formula & space group & system & method & remark & result \\
\hline
bulk Si (Fd-3m) containing Bi_Si defects at a site fraction of 0.463% (2.3×10²⁰ cm⁻³) & - & periodic array of neutral dopants, at the undoped r2SCAN lattice, no spin-orbit coupling & r2SCAN meta-GGA & not checked against measurements & M$_{rms}$·V$_{cell}$ for dopant scattering of electrons (q = 0.39 Å⁻¹, states 0.00 eV from E$_c$) 74 eV Å³ \\
non-crystalline InGaZnO$_4$ & - & O atom (bonded to 1 In, 1 Ga and 2 Zn at 1.95 to 2.17 Å), defect-free, quenched sample 7 & LAK on r2SCAN geometries & such values missed their lab check; a learned potential made the glass & nuclear quadrupole coupling constant C_Q of ¹⁷O 1.68 MHz \\
non-crystalline In–Ga–Zn oxide with [In]:[Ga]:[Zn] = 3:1:2 & - & Ga atom (bonded to 5 O; to 4 O without the defect; 3.86 Å from the defect) at interstitial H (charge -1; as a hydroxyl; nearest metals Ga at 2.4 Å, In at 2.6 Å, Zn at 2.7 Å, In at 2.7 Å and In at 2.9 Å) & LAK on r2SCAN geometries & such values missed their lab check; a learned potential made the glass; metals trap two of the electrons, and in HSE06 such forms are almost never as stable as charge +1; includes a lasting rearrangement of the glass & ⁷¹Ga quadrupolar coupling constant C_Q 10.3 MHz \\
isolated neutral Na–Y diatomic system & - & lowest electronic state found, relative to the separate atoms & scalar-relativistic LDA & not checked against measurements & potential energy of interaction with the atoms 1.8 Å apart 4.281 eV; potential energy of interaction with the atoms 2 Å apart 2.092 eV; potential energy of interaction with the atoms 2.2 Å apart 0.951 eV; potential energy of interaction with the atoms 2.4 Å apart 0.306 eV; potential energy of interaction with the atoms 2.6 Å apart -0.052 eV; potential energy of interaction with the atoms 2.8 Å apart -0.356 eV \\
alpha-Ga2O3 & R-3c & Ge on Ga's site, charge +1, no free-carrier scattering, 1e20 defects/cm³ & HSE06 (partly with r2SCAN force constants) + T-matrix and Boltzmann transport & the same calculation in r2SCAN missed its lab check on dopants that give free carriers; the defect's scattering is probably a little low & mean phonon relaxation rate due to defect scattering at 1.5 THz 0.091 ns⁻¹; mean phonon relaxation rate due to defect scattering at 2 THz 0.45 ns⁻¹; mean phonon relaxation rate due to defect scattering at 3 THz 5.4 ns⁻¹; mean phonon relaxation rate due to defect scattering at 4 THz 24 ns⁻¹; mean phonon relaxation rate due to defect scattering at 6 THz 15 ns⁻¹; mean phonon relaxation rate due to defect scattering at 8 THz 40 ns⁻¹ \\
CHNH* dissociation to CNH* + H* on the Ti$_5$Si$_3$(0001) surface exposing both Si and Ti & - & - & harmonic transition-state theory on r2SCAN+rVV10//rev-vdW-DF2 & the same calculation in rev-vdW-DF2 missed its lab check on barriers; run without spin, with rev-vdW-DF2's change with spin added; the program warned about an electronic state; the barrier may be too low, as DFT didn't follow the whole path & decadic logarithm of the forward rate coefficient in s⁻¹ at 200 °C 2.8; decadic logarithm of the forward rate coefficient in s⁻¹ at 300 °C 4.6; decadic logarithm of the forward rate coefficient in s⁻¹ at 400 °C 6.0; log10 k$_b$ (s⁻¹ per site, unit coverages) at 300 °C -2.1 \\
splitting of Al(CH$_3$)Cl* into AlCl* and CH$_3$* on Al-terminated γ-TiAl(110) & - & - & harmonic transition-state theory on optB88-vdW//rev-vdW-DF2 & the same calculation in rev-vdW-DF2 missed its lab check on barriers & decadic logarithm of the forward rate coefficient in s⁻¹ at 200 °C 7.8; decadic logarithm of the forward rate coefficient in s⁻¹ at 300 °C 8.6; decadic logarithm of the forward rate coefficient in s⁻¹ at 400 °C 9.1; log10 k$_b$ (s⁻¹ per site, unit coverages) at 300 °C 11.1 \\
Si(100)-(2×1), with one OH and one H on each dimer, and every OH on the same side of the row & - & C atom (in C4F5; bonded to 2 F and C; 1.9 Å above the adsorbate-free surface's top heavy atom) of reacted hexafluorobutadiene (split into C4F5 (on Si) and F (on Si)), coverage 0.85 per nm² & r2SCAN ΔSCF on r2SCAN+rVV10 geometries & not checked against measurements; other products may be lower & C 1s chemical shift in the initial-state approximation, referenced to carbon bonded to 2 F and one C in the free C$_4$F$_6$ molecule -0.70 eV \\